Computed values

(0001)-oriented β-Si3N4 with 6.0 OH and 6.0 NH surface species per nm², band of the bend of NH bonded to two Si (mixed with the torsion of OH bonded to Si; bend of OH bonded to Si; the lower in wavenumber of 2 such; 9 modes per cell), simulation cell of 1.5 nm²; r2SCAN+rVV10 (remark: such values missed their lab check in r2SCAN+rVV10); mean harmonic wavenumber weighted by IR intensity 812 1/cm; harmonic frequency with H replaced by D 599 1/cm
low-density a-InGaZnO4 (ρ = 5.53 g/cm³), Zn atom (bonded to 4 O at 1.89 to 2.02 Å), pristine structure from quench run 8; HSE06 on r2SCAN geometries (remark: such values missed their lab check; a learned potential made the glass); nuclear quadrupole coupling constant C_Q of ⁶⁷Zn -21.7 MHz
Si(111), with one H on each top Si atom, Cl atom (in ClMoO2; bonded to Mo) of the adsorbed product of the step Si-H* + MoO2Cl2 → Si-MoO2Cl* + HCl, coverage 0.87 per nm²; r2SCAN on r2SCAN+rVV10 geometries (remark: the product may have lower forms; less sure, as electrons probably drifted into a level that the hole pulls down); Bader charge of Cl with the core hole (hole charge included) 0.10 e; Bader electrons gained by the adsorbate upon core-hole creation (overestimates the charge transfer) 0.42
α-cristobalite SiO2(101) surface with 4.9 single silanol groups per nm², band of the skeletal bend at C bonded to two C and Si (mixed with the C-C stretch of CH bonded to two C; antisymmetric Si-O stretch of O bonded to two Si; one mode per cell) at the reacting site after the step O-H* + SiPh(OMe)3 → O-SiPh(OMe)2* + MeOH, simulation cell of 1.6 nm²; PBEsol (remark: such values missed their lab check in r2SCAN+rVV10; the product may have lower forms); wave number (harmonic) 1115 1/cm
a-Os2Al3, melt-and-quench method; r2SCAN on PBEsol geometries (remark: a learned potential made the glass); DOS at EF 0.41 states/(eV atom); energy above the I4/mmm crystal 0.350 eV/atom
Al7BN8 (space group Cm), interstitial C, an ordered alloy; HSE06 (remark: a lower state may be missing; a further charge may be stable; this method missed its lab check); most positive stable charge 4 e; minimum stable charge state -2 e
4H-SiC, F at an interstitial site next to O replacing C, 4H polytype, charge 0, spin 1/2, on the quasi-cubic site of C, about Cs symmetry, nucleus: O with 2 Si at 1.63 Å, part of the defect, 2.94 Å from the atom with the most spin; HSE06; smallest-magnitude principal value of the ¹⁷O hyperfine tensor -28.4 MHz; intermediate-magnitude principal value of the ¹⁷O hyperfine tensor -28.5 MHz; oxygen-17 hyperfine interaction tensor eigenvalue farthest from zero -29.8 MHz; core spin-polarisation contribution to A_iso(¹⁷O) -0.55 MHz
gas-phase dissociative ionization e⁻ + AlMe(CF3) → Al(CF3) + CH3⁺ + 2 e⁻; ωB97M-V//ωB97X-D3(BJ) (remark: not checked against measurements); thermochemical threshold Eth(0 K) 11.45 eV
InP, Cr at an interstitial site; HSE06; nearest-neighbour Cr–P distance, charge state +2 2.47 Å; nearest-neighbour Cr–P distance, charge state +1 2.55 Å
fluorine at the (11-22)[1-100] symmetric tilt grain boundary in hcp ruthenium, optimal segregation site, A = 0.95 nm² per solute atom; r2SCAN; distance between the fluorine solute and its closest ruthenium neighbor 2.10 Å; Bader charge of solute F -0.70 e; atomic volume of the F solute (Voronoi) 14.1 Å³
CF on unpassivated RuAl(110), molecular adsorption, coverage 1.00 nm⁻²; rev-vdW-DF2 (remark: the same calculation in r2SCAN+rVV10 missed its lab check; at best metastable, as a reacted form is lower in r2SCAN+rVV10); E_ads (negative for stable adsorption) -5.23 eV
reaction WO(OH)(g) + e⁻ → WO⁺(g) + OH(g) + 2e⁻; ωB97M-V//ωB97X-D3(BJ) (remark: not checked against measurements); thermochemical threshold Eth(0 K) 12.84 eV
NiAl(110) slab with one P atom substituted at the Al site 2.1 Å below its Al/Ni-terminated surface; r2SCAN+rVV10 on rescaled rev-vdW-DF2 geometries (remark: the same calculation in rev-vdW-DF2 missed its lab check on pure metals); E_form(P_Al) with respect to PH3(g) − 3/2 H2(g) and solid Al 0.70 eV; segregation energy ΔE_seg referenced to a like site 4.2 Å beneath the surface (negative values favour this site) -0.39 eV
amorphous Ga-Zn oxide (Ga:Zn = 2:1), Ga atom (bonded to 4 O and 1 H; to 5 O without the defect; 1.79 Å from the defect) at an O vacancy holding one H (charge +1; as H on metal; the missing O was bonded to 3 Ga; nearest metals Ga at 1.8 Å, Ga at 2.0 Å, Ga at 2.3 Å, Zn at 3.2 Å and Ga at 3.3 Å); r2SCAN (remark: not checked against measurements; a learned potential made the glass; without the cell's charged background, about 0.2 eV higher per unit of positive charge; with the core hole its sign may differ); initial-state Ga 1s core-level shift (CLS) from the mean Ga binding energy in the defect-free film 0.76 eV; initial-state contribution to the Ga 1s binding energy shift, referenced to the same atom with no defect present 0.47 eV
GeH4 + Al(CH3)3 → GeH3CH3 + AlH(CH3)2 (gas-phase ligand exchange); ωB97M-V//ωB97X-D3(BJ); κ_Eck at 100 °C for the highest-lying TS 1.1; κ_Eck at 200 °C for the highest-lying TS 1.1; κ_Eck at 300 °C for the highest-lying TS 1; κ_Eck at 400 °C for the highest-lying TS 1
Ru_2/1T-SnS2 (monolayer); r2SCAN+rVV10 (remark: this method missed its lab check; reactions weren't searched for, so a lower one may exist); energy difference E(surface bonds broken) − E(lowest intact form) -2.67 eV